CsCu2ICl2 in P2_1/m, No. 11 by r²SCAN+rVV10 => lowest optical vibration at Γ 36 cm⁻¹, highest vibration at Γ, with the longitudinal shift 245 cm⁻¹
LuAgTe2 in I4_1/amd, No. 141 by r²SCAN+rVV10 => lowest optical vibration at Γ -25 cm⁻¹, top vibration frequency 167 cm⁻¹
LiBiCl4 in I4_1/a, No. 88 by r²SCAN+rVV10 => lowest optical vibration at Γ 44 cm⁻¹, highest vibration at Γ, with the longitudinal shift 395 cm⁻¹, mean frequency of the polar vibrations 50 cm⁻¹
CdGaAlTe4 in I-4, No. 82 by r²SCAN+rVV10 => lowest optical vibration at Γ 53 cm⁻¹, highest vibration at Γ, with the longitudinal shift 327 cm⁻¹
Li2Si4O9 in R-3, No. 148 by r²SCAN+rVV10 => lowest optical vibration at Γ 91 cm⁻¹, highest vibration at Γ, with the longitudinal shift 1271 cm⁻¹
Na2Tl2SiSe4 in C2/c, No. 15 by r²SCAN+rVV10 => lowest optical vibration at Γ 24 cm⁻¹, highest vibration at Γ, with the longitudinal shift 448 cm⁻¹
Sr2Y5As4 in P-3m1 by DFT (PBEsol) => lowest optical vibration at Γ 17 cm⁻¹, highest vibration at Γ, without the longitudinal shift 213 cm⁻¹, frequency of Sr in step with its own copies 47 cm⁻¹
Ag(NH3)Br in P21/m by r²SCAN+D4 => lowest optical vibration at Γ 36 cm⁻¹, highest vibration at Γ, with the longitudinal shift 3516 cm⁻¹
LiYSb2 in P4/nmm, No. 129 by r2SCAN meta-GGA => lowest optical vibration at Γ 55 cm⁻¹, highest vibration at Γ, without the longitudinal shift 360 cm⁻¹
ZnIn2SnTe4 in P3m1, No. 156 by r²SCAN+rVV10 => lowest optical vibration at Γ 26 cm⁻¹, highest vibration at Γ, with the longitudinal shift 202 cm⁻¹
β-HfNI by r²SCAN+D4 => lowest optical vibration at Γ 63 cm⁻¹, highest vibration at Γ, with the longitudinal shift 666 cm⁻¹
TlAuSe in Cmcm by r²SCAN+rVV10 => lowest optical vibration at Γ -10 cm⁻¹, highest vibration at Γ, with the longitudinal shift 233 cm⁻¹